[HSE06 ΔSCF on r²SCAN+rVV10 geometries] α-quartz SiO2(0001) with a geminal silanol density of 9.7 nm⁻², C atom (in C4H12N, which has no bond to the surface; bonded to 2 H, N and C; one of 2 alike) of reacted HNEt2 (turned into C4H12N (with H from the slab, with no bond to the surface)), adsorption density 0.70 nm⁻² (remark: its lab check passed, but had no case like this; other products may be lower): C 1s binding energy (referenced to the vacuum level of the adsorbate-free surface, calibrated to one measured line) = 292.51 eV
[HSE06 ΔSCF on r²SCAN+rVV10 geometries] clean β-Si3N4(0001) surface, C atom (bonded to O and Co, and to N of the surface; one of 2 alike) of intact adsorbed dicobalt hexacarbonyl tert-butylacetylene, adsorption density 0.67 nm⁻² (remark: its lab check passed, but had no case like this; the surface is metastable, as it has a lower form; partly dissociated, with a bond stretched by over 18%; at best metastable, as a reacted form is lower; a bond of the surface opens; less sure, as electrons probably drifted into a level that the hole pulls down): C 1s binding energy (referenced to the vacuum level of the adsorbate-free surface, calibrated to one measured line) = 292.31 eV
[r²SCAN ΔSCF on r²SCAN+rVV10 geometries] OH/H-terminated Si(100)-(2×1) (one of each per dimer, all OH on the same side of the dimer row), C atom (bonded to 3 H and B; one of 3 alike) of intact adsorbed BMe3, adsorption density 0.85 nm⁻² (remark: its lab check passed, but had no case like this; the surface is metastable, as it has a lower form): C 1s binding energy (referenced to the vacuum level of the adsorbate-free surface, calibrated to one measured line) = 287.55 eV
[HSE06 ΔSCF on r²SCAN+rVV10 geometries] clean Ge(100)-p(2×2) with buckled dimers, C atom (bonded to H and 2 C) of intact adsorbed hexafluoroacetylacetone (enol), adsorption density 0.78 nm⁻² (remark: its lab check passed, but had no case like this): C 1s binding energy (referenced to the vacuum level of the adsorbate-free surface, calibrated to one measured line) = 289.38 eV
[r²SCAN ΔSCF on r²SCAN+rVV10 geometries] hydroxylated m-ZrO2(-111) at a bridging OH coverage of 4.5 nm⁻², C atom (bonded to 2 F and 2 C; one of 4 alike) of intact adsorbed octafluorocyclobutane, adsorption density 0.75 nm⁻² (remark: its lab check passed, but had no case like this): C 1s binding energy (referenced to the vacuum level of the adsorbate-free surface, calibrated to one measured line) = 296.52 eV
[r²SCAN ΔSCF on r²SCAN+rVV10 geometries] HfO2(-111) (monoclinic, hydroxylated, 2.3 terminal OH + 2.3 bridging OH + 2.3 H2O per nm²), C atom (bonded to 3 H and N; one of 8 alike) of intact adsorbed Hf(NMe2)4, adsorption density 0.76 nm⁻² (remark: its lab check passed, but had no case like this; at best metastable, as a reacted form is lower; a bond of the surface opens): C 1s binding energy (referenced to the vacuum level of the adsorbate-free surface, calibrated to one measured line) = 290.06 eV
[PBEsol ΔSCF on r²SCAN+rVV10 geometries] bare Ru(0001) surface, C atom (bonded to H and 2 C, and to Ru of the surface; one of 4 alike) of intact adsorbed (benzene)(1,3-cyclohexadiene)ruthenium, adsorption density 0.99 nm⁻² (remark: its lab check passed, but had no case like this; partly dissociated, with a bond stretched by over 18%): E_B(C 1s) (E_F = 0, calibrated to one experimental line) = 284.05 eV
[PBEsol ΔSCF on r²SCAN+rVV10 geometries] amorphous Al2O3 surface at a coverage of 7.2 OH per nm², C atom (in a molecule with no bond to the surface; bonded to 3 H and C; one of 3 alike) of intact adsorbed (2,4-dimethylpentadienyl)(ethylcyclopentadienyl)ruthenium, adsorption density 0.90 nm⁻² (remark: its lab check passed, but had no case like this; one small patch, and a learned potential made the glass; the surface is metastable, as it has a lower form): C 1s binding energy (referenced to the vacuum level of the adsorbate-free surface, calibrated to one measured line) = 289.73 eV
[HSE06 ΔSCF on r²SCAN+rVV10 geometries] bare AlN (10-10) substrate, C atom (in C4H10Al; bonded to 3 H and C; C-C 1.55 Å) of reacted AlEt3 (split into C4H10Al (on Al and N) and C2H5 (on Al)), adsorption density 1.08 nm⁻² (remark: its lab check passed, but had no case like this; other products may be lower): C 1s binding energy (referenced to the vacuum level of the adsorbate-free surface, calibrated to one measured line) = 289.95 eV
[PBEsol ΔSCF on r²SCAN+rVV10 geometries] bare Cu(111) surface, C atom (in C4H12N2Ti; bonded to 3 H and N; C-N 1.45 Å) of the adsorbed product of the step Ti(NMe2)3* → Ti(NMe2)2* + NMe2* (earlier: Ti(NMe2)4 dissociates at its bond to NMe2), adsorption density 1.14 nm⁻² (remark: its lab check passed, but had no case like this; the product may have lower forms): E_B(C 1s) (E_F = 0, calibrated to one experimental line) = 285.89 eV
[r²SCAN ΔSCF on r²SCAN+rVV10 geometries] bare Ir(111) surface, C atom (in C4H10AlO; bonded to 3 H and C; one of 2 alike) of the adsorbed product of the step AlMe2(OiPr) → AlMe(OiPr)* + Me*, adsorption density 0.98 nm⁻² (remark: its lab check passed, but had no case like this; the product may have lower forms): E_B(C 1s) (E_F = 0, calibrated to one experimental line) = 284.16 eV
[r²SCAN ΔSCF on r²SCAN+rVV10 geometries] hydroxylated cubic bixbyite In2O3(111) (3.4 bridging OH/nm²), C atom (in C9H17N2Zr; bonded to H, 2 C and Zr; one of 5 alike) of the adsorbed product of the step O-H* + ZrCp(NMe2)3 → O-Zr(C5H5)(NMe2)2* + HNMe2, adsorption density 0.56 nm⁻² (remark: its lab check passed, but had no case like this; the product may have lower forms): C 1s binding energy (referenced to the vacuum level of the adsorbate-free surface, calibrated to one measured line) = 289.50 eV